DFT results

Formula; Case; Method; Remark; Energy of the atom in the fourth layer relative to the sixth layer [eV]
clean GaN(0001)-2×2 with Ga adatoms; neutral P atom on N's site, 1.05 nm² cell; RPBE//r²SCAN+rVV10; "r2SCAN+rVV10 missed its lab check; includes a rearrangement of the surface"; -0.42
In-adatom-stabilized clean InN(0001)-(2×2) surface; neutral C atom on N's site, 1.30 nm² slab cell; HSE06-D3(BJ)//r²SCAN+rVV10; "r2SCAN+rVV10 missed its lab check; its electronic state is in doubt; the polar slab has an unscreened field"; -0.20